DFT results

CsLiCdS2 (P3m1, trigonal) was studied in r2SCAN, where its me* equals 0.25 m_0.
Within HSE06, La3AlC (Pm-3m) (remark: without LO-TO splitting) is found to have an ω_max(Γ) of 143 cm^-1.
ordered CaAs0.5P3.5 (P1, triclinic) was studied in GW (G0W0@PBE), where its calculated band gap equals 1.0 eV.
Within PET-OMat-S (machine-learned potential), ordered Mg0.5Zn0.5S (I-42d, tetragonal) (under uniaxial strain of +3% in the [110] direction) is found to have a minimum optical phonon frequency ω_min at the Γ point (imaginary modes negative) of 99.38 cm^-1.